DFT results

monoclinic InGaZnO4 (P2/m, No. 10), Ag_Ga, Ga and Zn ordered in rows, charge +1, spin 1/2, about Cs symmetry, nucleus: In with 6 O at 2.13 to 2.23 Å, 4.86 Å from the atom with the most spin, mean of 2 alike by DD-PBE0 on HSE06 geometries (remark: the sign means little, as η is near 1) -> quadrupole coupling eQVzz/h of ¹¹⁵In 158 MHz